DFT results

According to PBE+D3(BJ), Mo$_{3}$S$_{8}$V in #187 has a total magnetic moment per atom of 0.07 μ_B/atom.

At the DFT (PBE) level, CrNb$_{4}$Si$_{3}$ in #140 shows a total magnetic moment per atom of 0.00 μ_B/atom.

According to r2SCAN meta-GGA, Co$_{5}$CuPt$_{2}$ in #156 (+0.5% biaxial strain in the (0001) plane) has a total magnetic moment per atom of 1.21 μ_B/atom.

At the DFT-LDA level, Co$_{2}$IrRu in #12 shows a total magnetic moment per atom of 0.62 μ_B/atom.

At the PBE+U level, B$_{3}$Ni$_{4}$O$_{10}$Sb in #8 shows a total magnetic moment per atom of 0.00 μ_B/atom.

According to DFT (PBE), BaCaMn2O6 in P-6m2 (on the lattice of BaSrMn2O6) has a total magnetic moment per atom of 0.60 μ_B/atom.

At the DFT (PBE) level, MnFePtNi5 in P4/mmm shows a total magnetic moment per atom of 1.22 μ_B/atom.

At the DFT (PBEsol) level, Fe$_{9}$MnPdPt in #6 shows a total magnetic moment per atom of 2.10 μ_B/atom.

At the DFT (PBE) level, Co$_{2}$O$_{5}$Sr$_{2}$ in #123 (spins alternating (100) planes) shows a total magnetic moment per atom of 0.05 μ_B/atom.

According to r2SCAN+rVV10, HgMnSe$_{2}$ in #8 has a total magnetic moment per atom of 0.00 μ_B/atom.

At the rev-vdW-DF2 level, BiMnS$_{3}$ in #12 (+2.25% biaxial strain in the (010) plane, other dimensions held) shows a total magnetic moment per atom of 0.00 μ_B/atom.

At the DFT (PBE) level, MnNbS$_{4}$ in #38 (+0.8% biaxial strain in the (100) plane) shows a total magnetic moment per atom of 0.00 μ_B/atom.